Computed values

CAM-B3LYP predicts that CoAl₂S₄ (space group I4₁/amd) (remark: not the ground state) has a computed largest spacing between adjacent energy levels near the Fermi level of 5.133 eV, a computed ε(lowest unoccupied) − ε(highest occupied) of 5.133 eV and a maximum spin magnetic moment on a single atom of 2.602 μ_B.
DFT (r2SCAN) predicts that Rb substituting for Cs in Cs2TaBr2I4 (space group C2/m) (1 in 8) has a substitution energy E_sub of 0.25 eV.
EAM (force field) gives TaCo₈ (space group I4/mmm) a B_0 of 187 GPa.
DFT (r2SCAN) predicts that an atomically thin sheet of molybdenum dioxydichloride (space group Cc) (1 layer) has an EA of 5.89 eV.
EAM (force field) predicts that Pd₂NiAu (space group R-3m) has a wavenumber of the lowest-lying optical phonon at the Brillouin zone centre (negative if imaginary) of 51.39 cm^-1.
hybrid DFT (HSE06) predicts that a neutral O vacancy (site 2 of 4) in Pb2HfTiO6 (space group Cm) (30-atom cell) has a computed ε(lowest unoccupied) − ε(highest occupied) of 1.637 eV.
rMGGAC predicts that a Zr atom occupying an Al lattice site (site 1 of 2) in strontium dialuminate (space group C2/c) (1 in 8) (remark: doubtful: differences from other cells or methods may come from unequal k-meshes, smearings or other settings) has a maximum spin magnetic moment on a single atom of 0.508 μ_B.
BLYP gives CsK₃Sc₄Te₈ (space group Imm2) (remark: doubtful: it includes the strain energy of another functional's geometry) an E_form of -1.38 eV atom⁻¹.
PET-MAD-S 1.6 (machine-learned potential) predicts that Cd₃Hg₂S₃Se₂ (space group C2) (remark: without LO-TO splitting) has a highest optical phonon frequency at Γ of 272 cm^-1.
hybrid DFT (HSE06) gives a (100) slab of Hf₂TiC₂ (space group C2/m) (9.5 Å film) a mean density of states in a window of roughly ±0.2 eV centred on E_F of 0.410 states/eV per atom.
SevenNet-l3i5 (machine-learned potential) gives a (100) slab of strontium molybdate (space group Cmcm) (11.4 Å film) a specific surface energy of 0.21 J/m2.
mBEEF gives Ti₂VSi₂ (space group P4/mbm) an optical reflectance for 589 nm light of 50.34 %, a refractive index n (λ = 589 nm) of 3.321, an extinction coefficient at 589 nm of 2.843, a refractive index n (λ = 193 nm) of 2.079 and an extinction coefficient at 193 nm of 2.155.
GW (G₀W₀@PBE) gives S substituting for Se (5-fold site) in SrYAgSe3 (space group Cmcm) (1 in 18) a computed largest spacing between adjacent energy levels near the Fermi level of 2.289 eV and a computed ε(lowest unoccupied) − ε(highest occupied) of 2.289 eV.
DFT (r2SCAN) predicts that BaIn₆AlGa (space group P4mm) has a cell volume per atom of 26.5 Å³/atom.
hybrid DFT (HSE06) gives a (100) slab of Sc₂NiIn₂Sn₄ (space group Cmmm) (4.2 Å film) a computed band-gap energy of 0.00 eV.
DFT (LDA) predicts that a neutral vacancy on the Fe sublattice in a sheet of FePd₂O₆ (36-atom cell) has a mean density of states in a window of roughly ±0.4 eV centred on E_F of 0.517 states/eV per atom, a spin polarization P close to the Fermi level of -66.77 %, a total magnetic moment per cell of 10.19 μ_B and a maximum spin magnetic moment on a single atom of 1.974 μ_B.
r2SCAN+D3(BJ) predicts that a neutral vacancy on the Mo sublattice (next to 6 Te) in WMo₃S₄Se₂Te₂ (space group P3m1) (36-atom cell, from the pure elements) has a formation energy E_f of 2.59 eV.
DFT (r2SCAN) gives YNpSb₂ (space group P4/mmm) (remark: doubtful) a B_0 of 60 GPa.
DFT (PBEsol) predicts that Ta substituting for Ru in RuAl2 (space group I4/mmm) (1 in 9) has a computed ε(lowest unoccupied) − ε(highest occupied) of 0.000 eV.
DFT (LDA) predicts that a (100) slab of YCo₂Ge₂ (space group P4/nmm) (6.0 Å film) has a workfunction of 4.30 eV.
DFT (PBEsol) predicts that an As atom occupying a Sb lattice site (site 2 of 3) in Y₆Sb₅Se (space group C2/m) (1 in 15) has a substitution energy E_sub of -0.67 eV.
SevenNet-l3i5 (machine-learned potential) predicts that RbKCdO₂ (space group I4mm) has a cell volume per atom of 24.4 Å³/atom.
DFT (LDA) gives TaOsSb (space group F-43m) a hole eff. mass (directional harmonic avg.) of 0.537 m0.
r2SCAN+D3(BJ)-ATM gives a N atom occupying a S lattice site (site 6 of 7) in MgZn₇S₇Se (space group P3m1) (1 in 21) a substitution energy E_sub of 3.74 eV.
GAM gives InAl₃As₃Sb (space group P3m1) a hole eff. mass (directional harmonic avg.) of 0.200 m0.
DFT (PBEsol) gives a (100) slab of AgCu₉ (space group Cmmm) (5.5 Å film) a mean density of states in a window of roughly ±0.2 eV centred on E_F of 0.340 states/eV per atom.
MACE-MPA-0 (machine-learned potential) predicts that Cl substituting for Se (4-fold site) in PbCd3Se2Te2 (space group Cm) (1 in 8) has a substitution energy E_sub of -0.46 eV.
hybrid DFT (HSE06) gives a (100) slab of thorium(IV) chloride (space group I4₁/a) (12.9 Å film) a nearest-neighbor distance averaged over all atoms of 2.724 Å, a film thickness t from the outermost nuclear positions of 13.83 Å and a minimum atomic pair distance r_min of 2.540 Å.
rev-vdW-DF2 gives Hf₅S₂Se₆Te₂ (space group P3m1) a mean density of states in a window of roughly ±0.4 eV centred on E_F of 0.202 states/eV per atom.
SevenNet-l3i5 (machine-learned potential) gives CuSn₂GaO₄ (space group C2/m) an E_form of -1.23 eV atom⁻¹.
hybrid DFT (HSE06) gives the (010) surface of Sc4CN (space group C2/m) (4.9 Å film) a computed band-gap energy of 0.00 eV.
hybrid DFT (HSE06) gives a (110) slab of In₈Sn₃ (space group C2/m) (13.0 Å film) a workfunction of 3.93 eV.